First-principles data

Within HSE12s, the (001) MgV5Ru6 surface (Immm) (6.3-Å-thick slab) is found to have an E_vac − EF of 5.0 eV.